Calculated properties

According to r2SCAN+rVV10, methoxo(methyl)bis(methylcyclopentadienyl)hafnium adsorbed on a-Si3N4 with an areal density of 4.3 per nm² for NH2 and 4.3 per nm² for NH (1.16 nm² surface unit cell) (remark: one patch of a glass that a learned potential made; the slab has a lower form) has a shortest adsorbate–surface O–H distance (O of the adsorbate, H of the surface) of 2.02 Å and a total Bader charge of the adsorbed molecule of 0.00 e.
At the r2SCAN+rVV10 level, acetone adsorbed on amorphous SiO2 with 4.1 OH/nm² (1.45 nm² surface unit cell) (remark: one patch of a glass that a learned potential made; the slab has a lower form) shows a shortest adsorbate–surface O–H distance (O of the adsorbate, H of the surface) of 1.71 Å and a total Bader charge of the adsorbed molecule of 0.07 e.